Computed values

QSGW gives RuAsP [Pmn21, No. 31] a least direct gap by QSGW of 1.38 eV.
QSGW gives BaCd2Sb2 [P-3m1] a least direct gap by QSGW of 0.70 eV.